Q: What does r²SCAN+rVV10 give for an N atom (bonded to 2 C and Hf, and to Mo of the surface; one of 3 alike) of intact adsorbed Hf(NEtMe)4 on clean Mo(110) (at a coverage of 0.65/nm²)?
A: The length of the shortest nitrogen–carbon bond is 1.47 Å, the longest N–C bond length is 1.48 Å, the d(N–Hf) is 2.16 Å, the bond length between adsorbate N and surface Mo is 2.35 Å and the vertical offset Δz from the highest non-H atom of the pre-adsorption surface is 2.5 Å.

Task: estimate the r²SCAN+rVV10 result for an N atom (bonded to 2 C and Ta, and to Hf of the surface; one of 2 alike) of intact adsorbed Ta(NMe2)5 on bare (-111) surface of monoclinic HfO2 (at a coverage of 0.76/nm²) (remark: partly dissociated, with a bond stretched by over 18%).
Answer: length of the shortest nitrogen–carbon bond 1.48 Å, longest N–C bond length 1.49 Å, d(N–Ta) 2.46 Å, bond length between adsorbate N and surface Hf 2.32 Å and vertical offset Δz from the highest non-H atom of the pre-adsorption surface 1.3 Å

Q: What does r²SCAN+rVV10 give for an N atom (in C9H24HfN3; bonded to 2 C and Hf) of the adsorbed product of the step O-H* + Hf(NEtMe)4 → O-Hf(NEtMe)3* + HNEtMe on chlorinated α-Al2O3(0001) surface with 5.1 nm⁻² terminal Cl and 5.1 nm⁻² bridging OH (at a coverage of 0.73/nm²) (remark: the product may have lower forms)?
A: The length of the shortest nitrogen–carbon bond is 1.45 Å, the longest N–C bond length is 1.48 Å, the d(N–Hf) is 1.99 Å and the vertical offset Δz from the highest non-H atom of the pre-adsorption surface is 2.0 Å.

Task: estimate the r²SCAN+rVV10 result for an N atom (bonded to 2 C and Hf; one of 2 alike) of intact adsorbed Hf(NMe2)4 on AlN(0001) surface with three F atoms per four surface Al atoms (at a coverage of 1.00/nm²) (remark: the slab has an unscreened polarization field; partly dissociated, with a bond stretched by over 18%; a bond of the surface opens).
Answer: length of the shortest nitrogen–carbon bond 1.45 Å, longest N–C bond length 1.46 Å, d(N–Hf) 2.03 Å and vertical offset Δz from the highest non-H atom of the pre-adsorption surface 2.7 Å